Calculated properties

clean GaAs(001)-c(4×4)β, reaction H2S(g) → SH* + H* (dissociative adsorption) at the two atoms of one dimer (bare As and bare As), the dimer is the middle one of its block, 1.28 nm² cell / r2SCAN+rVV10 / transition-state interatomic distance of the S–As bond made in the reaction: 2.68 Å / transition-state interatomic distance of the H–As bond made in the reaction: 1.58 Å / R(S-H) in the transition-state geometry, bond broken: 2.11 Å / lower bound on the TS imaginary frequency: 572 cm-1
InF₃ (01-12) surface, reaction In(py)* + pyridine(g) → In(py)2* (py = pyridine) at a top In atom (originally bonded to 6 F), simulation cell with a 1.17 nm² cross-section parallel to the surface / HSE06-D3(BJ)//r2SCAN+rVV10 (remark: not checked against measurements; a state may be metastable; crowded by its periodic images) / reaction energy of the ligand's uptake: -0.88 eV
Si dangling bond back-bonded to two Si and one O near the SiO₂/Si(001) interface, 1.2 Å into the Si from interface 1, total charge 0, reaction: Si-H + HF → Si-F + H2 / r2SCAN + harmonic transition-state theory (remark: one path at one site in one model; the reactants have a lower arrangement; only H's modes are counted; no tunnelling; not checked against measurements) / kH/kD for the forward reaction at 125 °C: 3.0 / kH/kD for the forward reaction at 400 °C: 2.1
reaction Mo((CH3)3CN)2(N(CH3)2)2(NH3)* → Mo((CH3)3CN)2(N(CH3)2)(NH3)* + N(CH3)2* on Mo/N-terminated β-Mo2N(001) / rev-vdW-DF2 (remark: this method puts whole depositions too far uphill; the program warned about an electronic state) / ΔE_rxn (species adsorbed separately): -0.38 eV
m-zirconium dioxide, Hᵢ defect, charge 0, spin 1/2, about C1 symmetry, nucleus: O with 4 Zr at 2.15 to 2.24 Å, 2.2 Å from the atom with the most spin / r2SCAN on HSE06 geometries (remark: this charge is never the stable one; in a test radical the isotropic part was over 25% off the all-electron value) / Fermi contact hyperfine coupling a_iso of ¹⁷O: -2.19 MHz / ¹⁷O dipolar hyperfine coupling T (A∥ = a_iso + 2T): -2.60 MHz
La4MgIr in F-43m, r2SCAN structure / HSE06 + Boltzmann transport with a constant mean free path (remark: the same calculation in r2SCAN missed its lab check) / ordinary Hall coefficient R0 in the weak-field limit at 295 K (negative for electron-like carriers): 0.081 ×10⁻¹⁰ m³/C
vacuum-separated HfO₂ (110) slab containing 3 cation planes and constructed from the nonpolar orthorhombic structure (space group Pbcn), indices defined for lattice constants 4.9, 5.7, 5.2 Å, nothing adsorbed / r2SCAN+rVV10 (remark: not checked against measurements) / surface stress f along the 5.20 Å cell axis (f > 0 for tension): -3.20 N/m / diagonal component of the surface stress tensor perpendicular to the 5.20 Å lattice vector (tension taken as positive): -0.62 N/m / absolute in-plane shear surface stress parallel to the 5.20 Å cell edge: 0.02 N/m
amorphous SiO₂ with 4.1 OH/nm², reaction Ru(acac)2(CO)2 → Ru(acac)2(CO)* + CO (Ru(acac)2(CO)2 = bis(acetylacetonato)dicarbonylruthenium) at a full inhibitor layer of acetic acid (bound by AcOH + OH* → C2H3O2* + H2O; 3.4 per nm²), surface cell area 1.45 nm², p = 10 Pa / transition-state theory on HSE06-D3(BJ)//r2SCAN+rVV10 (remark: not checked against measurements; an unconfirmed saddle; crowded by its periodic images; one patch of a glass that a learned potential made; the slab has a lower form; with estimated vibrations) / Ea(from adsorbed state, 250 °C) in the Arrhenius rate law: 2.01 eV / log10 of the rate constant from the adsorbed state in s⁻¹ at 250 °C: -8.3
Br atom transfer from adsorbed AlH(CH₃)Br to the Al-terminated Al₃Ta(110) surface, leaving AlH(CH₃)* / rev-vdW-DF2 (remark: this method puts whole depositions too far uphill) / ΔE_rxn (species adsorbed separately): 0.39 eV
the gas-phase reaction ZrEt(NMe2)3 → Zr(NMe2)3 + Et / a collision-limit estimate on ωB97M(2)//PBE0-D3(BJ) (remark: not checked against measurements) / log10(k∞,max/s⁻¹) at 200 °C: -12.3 / log10(k∞,max/s⁻¹) at 300 °C: -6.8 / log10(k∞,max/s⁻¹) at 400 °C: -2.9
P substituting for Ni at the (110) twin boundary in MnP-type NiSi, one solute atom per 0.68 nm² / DFT-r2SCAN (remark: not checked against measurements) / segregation energy at the most stable site, relative to a substitutional site in bulk NiSi (negative = favorable segregation): -0.61 eV
reactant complex of the gas-phase oxidative addition Ru(cod)(CO)2 + NH3 → RuH(NH2)(cod)(CO)2, singlet; cod: 1,5-cyclooctadiene / ωB97X-D3(BJ) / r(N–H) of the scissile bond: 1.02 Å / nitrogen-hydrogen bond order from Mayer analysis for the bond that the reaction breaks: 0.97 / Ru–N separation for the bond created by the reaction: 2.17 Å / Mayer bond order of the new Ru–N bond made by the reaction: 0.43 / Ru–H separation for the bond created by the reaction: 2.68 Å / Mayer bond order of the new Ru–H bond made by the reaction: 0.00
amorphous Ga-Zn-O with Ga:Zn = 1:2, Zn atom (neighbours O at 1.94, 1.95, 1.97 and 1.99 Å; nearest metal Ga at 2.83 Å; 2.58 Å from the defect) at interstitial H (charge 0; as H on metal; nearest metals Zn at 1.8 Å, Zn at 1.8 Å, Zn at 2.0 Å, Zn at 2.6 Å and Ga at 2.8 Å) / HSE06 on r2SCAN geometries (remark: a learned potential made the glass; the structure isn't a minimum in HSE06; the isotropic part lacks core polarization; this form is never the stable one in HSE06) / isotropic HFCC of ⁶⁷Zn: -7.9 MHz / ⁶⁷Zn HFC tensor principal value of least magnitude: -7.7 MHz / principal value of A(⁶⁷Zn) with the second-largest magnitude: -8.0 MHz / ⁶⁷Zn hyperfine principal value (largest in magnitude): -8.1 MHz
wurtzite Al₀.₆₇Sc₀.₃₃N(0001) thin-film capacitor with its top and bottom Pt(111) electrodes shorted together, 8 cation planes thick, ordered alloy with zigzag chains of the rarer cation, fcc Pt strained to fit the film, abrupt single-domain model, with Al in place of all the outermost cations at its top interface, polarized toward the top interface / TASK on r2SCAN+rVV10 geometries (remark: not checked against measurements) / change in conduction band offset at the top electrode relative to the stoichiometric interface: -0.32 eV
clean Si(111)-2×2 with adatoms, band of the antisymmetric Si-H stretch of SiH3 bonded to Si (2 modes per cell) at the reacting site after the step SiH4(g) → SiH3* + H* (at an adatom and the nearest rest atom (bare Si and bare Si)), cell covering 1.5 square nanometres / DFT-PBEsol (remark: not checked against measurements; the product may have lower forms) / out-of-plane IR intensity per cell: 0.2 km/mol
first transition state in the aqueous cleavage of the Si-N bond of Si(OSi(OH)3)(OH)2-NHSiH3 (a cluster model of nitride with silica on it) by HF2⁻, 3 further explicit waters, etchant at 1 mol/L, associative path; at this point: Si-F forms / B3LYP-D4/C-PCM / d(Si–N) for the bond to the leaving group: 1.707 Å / absolute value of the imaginary frequency: 130 cm-1 / silicon–fluorine separation along the forming bond: 2.346 Å / angle between the forming bond and the leaving-group bond: 78 degrees
HfAg in P4/nmm / PBEsol + Boltzmann transport with electron-phonon scattering (remark: the same calculation in r2SCAN missed its lab check) / ρa(295 K), phonon-limited: 13.0 micro-ohm cm / ρph along the c axis at 295 K: 17.7 micro-ohm cm / phonon-limited electrical resistivity at 295 K from the direction-averaged conductivity: 14.2 micro-ohm cm / electron mean free path at 295 K, ρλ/ρph: 9.24 nm
a-InGaZnO₄, Zn atom (with a share of the trapped electrons; neighbours O at 2.00, 2.02 and 2.05 Å; nearest metal Zn at 2.51 Å; 1.75 Å from the defect) at an O vacancy (charge 0; the missing O was bonded to 1 Ga and 3 Zn; nearest metals Zn at 1.7 Å, Zn at 1.8 Å, Ga at 1.8 Å, Zn at 2.6 Å and In at 3.4 Å) / HSE06 on r2SCAN geometries (remark: such values missed their lab check; a learned potential made the glass) / ⁶⁷Zn NQCC (C_Q): -14.0 MHz / electric-field-gradient (EFG) asymmetry η: 0.67
gas-phase dissociation HfCpCl → HfCl + Cp / r2SCAN-D4//ωB97X-D3(BJ) (remark: not checked against measurements; a ground state's spin is unsure) / ΔE_diss(0 K): 4.72 eV
AlN(0001), with NH2 on three in four of the top Al atoms and NH3 on the rest, (ethylcyclopentadienyl)(pyrrolyl)ruthenium adsorbed, 1.00 nm² cell / transition-state theory on optB88-vdW//r2SCAN+rVV10 (remark: not checked against measurements; the polar slab has an unscreened field) / Arrhenius activation energy for molecular desorption (250 °C): 0.85 eV / log10 of the molecular desorption rate constant in s⁻¹ at 150 °C: 7.6 / log10 of the molecular desorption rate constant in s⁻¹ at 250 °C: 9.6 / log10 of the molecular desorption rate constant in s⁻¹ at 350 °C: 10.9 / log10 of the molecular desorption rate constant in s⁻¹ at 450 °C: 11.8
Pt(111) (clean surface), HfCl4 adsorbed on a full inhibitor layer of ethanol (bound by EtOH → C2H5O* + ½ H2; 4.2 per nm²), less one molecule per cell,, cell footprint 1.67 nm² / rev-vdW-DF2//r2SCAN+rVV10 (remark: not checked against measurements) / ΔE_ads for the molecularly adsorbed state (negative = stable): -1.43 eV
aqueous [CeF₃(H₂O)₃] complex, doublet state, octahedral geometry / ωB97M-V/SMD//B3LYP-D4 with 12 explicit outer waters / total intrinsic atomic orbital (IAO) charge on the outer waters: 0.14 e
clean Ge(100)-p(2×2) with buckled dimers, C atom (bonded to 3 H and C; one of 2 alike) of intact adsorbed acetylacetone (enol), at a coverage of 0.78/nm² / PBEsol ΔSCF on r2SCAN+rVV10 geometries (remark: not checked against measurements) / shift in carbon 1s binding energy from that of carbon bonded to 3 H and one C and lying 1.50 Å from its heavy neighbour in gaseous acetylacetone (Hacac): -1.40 eV
hydroxylated wurtzite ZnO(0001) with 5.6 bridging OH per nm², plus 7.4 HCl per nm² adsorbed on it, simulation cell with a 1.08 nm² cross-section parallel to the surface / r2SCAN+rVV10 (remark: a rebuilt layer, which a real surface needn't reach; from a provisional projection; the polar slab has an unscreened field) / mean ICOHP per H-O bond, added H with 1 O neighbors: -9.62 eV / ICOBI-derived mean bond order of H–O bonds formed by added H having 1 O in the first coordination shell: 0.78
β-Si₃N₄(0001) surface terminated with 6.0 OH nm⁻² and 6.0 NH nm⁻², reaction O-H* + Ru(dmpd)2 → O-Ru(dmpd)* + Hdmpd (Ru(dmpd)2 = bis(2,4-dimethylpentadienyl)ruthenium), cell footprint 1.50 nm² / r2SCAN+rVV10 (remark: the slab has a lower form) / bond distance of the new Ru-O bond in the final state: 1.95 Å
H₂S/α-Al₂O₃(0001) adsorption system, bare surface, adsorbed without dissociation, 0.73/nm² / HSE06-D3//r2SCAN+rVV10 (remark: not checked against measurements; at best metastable, as a reacted form is lower in r2SCAN+rVV10) / adsorption energy (negative if bound): -1.08 eV
N-covered Al(110) at a coverage of 4.4 N atoms/nm², starting from the clean surface, reaction 1/2 N2(g) → N(surface), simulation cell with a 0.90 nm² cross-section parallel to the surface / rev-vdW-DF2//r2SCAN+rVV10 (remark: r2SCAN+rVV10 missed its lab check; a rebuilt layer, which a real surface needn't reach) / mean reaction energy between zero coverage and this coverage: -1.62 eV / mean ΔE_rxn from 2.2 nm⁻² up to this coverage: -1.75 eV
thermal ALD of NiSi2 on Si-terminated NiSi2(111) from Ni(dmap)2, then SiH3CH3, doses: 10 Pa for 2 s then 100 Pa for 10 s, with 5 s purges, dmap: 1-dimethylamino-2-propoxide / a mean-field microkinetic model on optB88-vdW//rev-vdW-DF2 (worse than guessing on published processes) (remark: this model missed its lab check; growth from the precursor alone may be false; the model has no sink for the precursor's carbon, so any that stays limits growth; saturation is unsure, as dense layers rebuild the surface; no growth of NiSi2, with solid SiO2 favoured; that may be false, as this functional puts deposition too far uphill) / net Ni deposition per ALD cycle at 100 °C: 0.00 atoms/nm² / net Si deposition per ALD cycle at 100 °C: 0.00 atoms/nm² / net Ni deposition per ALD cycle at 200 °C: 0.00 atoms/nm² / net Si deposition per ALD cycle at 200 °C: 0.00 atoms/nm² / net Ni deposition per ALD cycle at 400 °C: 0.00 atoms/nm² / net Si deposition per ALD cycle at 400 °C: 0.0059 atoms/nm²
Ru(0001) (clean surface), reaction BuCCH → C6H9* + H* (by C-H scission; BuCCH = 1-hexyne), surface cell area 1.01 nm², p = 10 Pa / transition-state theory on r2SCAN+rVV10 (remark: this method missed its lab check on sticking probabilities) / Ea(from adsorbed state, 250 °C) in the Arrhenius rate law: 0.52 eV / log10 of the first-order pre-exponential factor for reaction of the adsorbed species in s⁻¹ at 250 °C: 13.3 / log10 of the rate constant from the adsorbed state in s⁻¹ at 250 °C: 8.3 / log10 of the reverse rate constant in s⁻¹ at 250 °C: 6.0 / lg of the reactive collision probability at the surface at 250 °C: 0.0
near-interfacial V_O defect with one S atom added, a-Al₂O₃ on a-InGaZnO₄, 6.4 Å from interface 1 on the amorphous InGaZnO₄ side / DFT-r2SCAN (remark: one site in one model; one charge is only metastable; the glass itself may hold the carrier; its depth differs with its charge; the same calculation in HSE06 missed its lab check) / ε(+2/+1) − E_VBM, a-InGaZnO₄: 2.04 eV
free pair of neutral beryllium and phosphorus atoms, lowest electronic state found, head-on collision, vs. center-of-mass energy / scalar-relativistic PBE0 (remark: not checked against measurements) / minimum interatomic separation R_min in a collision at 1 eV: 1.500 Å / minimum interatomic separation R_min in a collision at 3 eV: 1.401 Å / minimum interatomic separation R_min in a collision at 10 eV: 1.188 Å / minimum interatomic separation R_min in a collision at 30 eV: 0.919 Å / minimum interatomic separation R_min in a collision at 100 eV: 0.626 Å / minimum interatomic separation R_min in a collision at 300 eV: 0.4288 Å
gaseous Ga(NHMe)3, name: tris(methylamido)gallium / ωB97M-V//ωB97X-D3(BJ) / vertical ionization energy: 8.26 eV